DFT results

An N atom (bonded to 3 Si, and to Mo of the surface) of intact adsorbed trisilylamine on bare Mo(110) (coverage 0.89 per nm²) was studied in PBEsol ΔSCF on r2SCAN+rVV10 geometries (remark: not checked against measurements; partly dissociated, with a bond stretched by over 18%; at best metastable, as a reacted form is lower), where its N 1s binding energy shift relative to N bonded to 3 Si in gas-phase SiH₃(NSi₂H₆), with the work function of the adsorbate-free surface added equals -1.69 eV.

Within PBE0-D3(BJ), gaseous [Sc(OH)3]2 is found to have a shortest Sc-O bond length (center to ligand) of 1.869 Å, a maximum Sc-O distance between the central atom and its ligands of 2.080 Å, a q_IAO of the central Sc of 1.44 e, an atoms-in-molecules (AIM) charge of the central Sc atom of 2.14 e and a central atom–central atom distance of 3.213 Å.